crystal, symmetry, case, method, remark, result
α-quartz SiO2, P3221, "As on Si's site next to interstitial H, net spin 0 μB at charge +2 and 1 μB at charge +1", HISS, it has rearranged away from the named sites; one charge is never the lowest (negative U); the pair isn't bound at some charges; such values missed their lab check, vertical emission energy if radiative (electron capture at charge +2) 1.75 eV; vertical photoionization energy (hole release from charge +2) 7.23 eV
amorphous InGaZnO4 (cooled at 270 K/ps), -, "Zn atom (bonded to 4 O; 3.54 Å from the defect) at an O vacancy holding two H (charge 0; as two H on metals; the missing O was bonded to 1 In, 1 Ga and 2 Zn; nearest metals Ga at 1.8 Å, Zn at 2.0 Å, In at 2.2 Å, Zn at 2.3 Å and In at 3.6 Å)", r2SCAN, not checked against measurements; a learned potential made the glass; with the core hole its sign may differ, initial-state Zn 1s binding-energy shift (relative to its element's mean in the defect-free film) 0.18 eV; initial-state Zn 1s binding-energy shift (relative to the same atom without the defect) 0.02 eV
amorphous 3:2:1 indium-gallium-zinc oxide, -, "O atom (bonded to 1 In and 2 Ga; 3.27 Å from the defect) at an O vacancy holding one H (charge -1; as H on metal; the missing O was bonded to 2 In, 1 Ga and 1 Zn; nearest metals Ga at 2.1 Å, In at 2.1 Å, Zn at 2.4 Å, In at 2.5 Å and In at 3.6 Å)", r2SCAN, "not checked against measurements; a learned potential made the glass; metals trap two of the electrons, and in HSE06 such forms are almost never as stable as charge +1; includes a lasting rearrangement of the glass; without the cell's charged background, about 0.2 eV higher per unit of positive charge; with the core hole its sign may differ", initial-state O 1s binding-energy shift (relative to its element's mean in the defect-free film) -0.11 eV; initial-state O 1s binding-energy shift (relative to the same atom without the defect) -0.17 eV
reaction Rh(acac)(cod)(g) + 11 HCOOH(g) → Rh(s) + 24 CO(g) + 41/2 H2(g), -, "acac: acetylacetonate, cod: 1,5-cyclooctadiene", RPBE//rev-vdW-DF2, "this method missed its lab check, putting depositions too far uphill", electronic reaction energy 26.08 eV; reaction free energy with each gas at 1 bar (200 °C) -1.07 eV; reaction free energy with each gas at 1 bar (300 °C) -5.60 eV; reaction free energy with each gas at 1 bar (400 °C) -10.16 eV
Mo(110) (clean surface), -, "MoO2Cl2 adsorbed on a full inhibitor layer of methanesulfonic acid (bound by MeSO3H → CH3SO3* + ½ H2; 5.9 per nm²), 1.54 nm² cell", transition-state theory on r2SCAN+rVV10, not checked against measurements; with estimated vibrations, Arrhenius activation energy of molecular desorption (400 °C) 0.85 eV; log10 of the prefactor of molecular desorption in s⁻¹ (400 °C) 18.2; log10 of the rate constant of molecular desorption in s⁻¹ (250 °C) 9.9; log10 of the rate constant of molecular desorption in s⁻¹ (400 °C) 11.8; log10 of the rate constant of molecular desorption in s⁻¹ (550 °C) 13.0
single nitrogen vacancy near the interface of fully strained Al0.25Ga0.75N on (0001)-oriented GaN, -, "1.6 Å into the Al0.25Ga0.75N from interface 2, the N face, (000-1), of GaN against Al0.25Ga0.75N, at a site bonded to 1 Al + 3 Ga, Fermi level at the VBM of GaN, against N2 molecules", HSE06, one site in one model; not checked against measurements, formation energy (charge +3) 0.61 eV; formation energy (charge +2) 1.10 eV; formation energy (charge +1) 1.50 eV; formation energy (charge 0) 4.62 eV; formation energy (charge -1) 7.89 eV
a-HfO2 (6.7 OH/nm²), -, "reaction C4H7O2* + H* → nPrCOOH at a full inhibitor layer of butanoic acid (bound by nPrCOOH + OH* → C4H7O2* + H2O; 5.0 per nm²), 1.19 nm² cell", transition-state theory on rev-vdW-DF2//r2SCAN+rVV10, r2SCAN+rVV10 missed its lab check on layers' densities and losses; one patch of a glass that a learned potential made, Arrhenius activation energy of the forward reaction (250 °C) 1.33 eV; log10 of the rate constant of the forward reaction in s⁻¹ (250 °C) 0.6; log10 of the reverse rate constant in s⁻¹ (250 °C) 12.6; Arrhenius activation energy of desorption of the gaseous product (250 °C) 0.88 eV; log10 of the rate constant of desorption of the gaseous product in s⁻¹ (250 °C) 10.0
Cu atom inserted into amorphous AlN, -, "charge -1, mean over cells' lowest sites", r2SCAN, this method missed its lab check; a learned potential made the glass, distance from Cu to its nearest atom 1.99 Å
B_i at the tetragonal MoSi2(110)/Ta-terminated WC-type TaN(0001) coincidence-lattice interface, -, "one solute atom per 0.71 nm², matched at 4:9 surface cells, rotated by 0.1°, TaN strained by 2.8% and 2.5%", PBEsol, "the same calculation in r2SCAN missed its lab check; an idealized interface, with no sites tried inside the TaN; the conductor would break within itself first", Rice-Wang change in the work of separation per solute atom (negative if embrittling) (solute on the TaN fracture surface) -0.27 eV
gaseous Ir(NH2)2, -, name: diamidoiridium, ωB97M-V//ωB97X-D3(BJ), not checked against measurements, vertical ionization energy 8.19 eV; vertical electron affinity 0.96 eV; adiabatic electron affinity 1.08 eV; anion vertical detachment energy 1.04 eV
the gas-phase dissociation ZnEt(nPr) → ZnEt + nPr, -, -, B2GP-PLYP-D3(BJ)//ωB97X-D3(BJ), not checked against measurements, bond dissociation energy at 0 K 2.79 eV
H atom loss from gaseous TiHCl3 to form TiCl3, -, -, B2GP-PLYP-D3(BJ)//ωB97X-D3(BJ), not checked against measurements, bond dissociation energy at 0 K 2.16 eV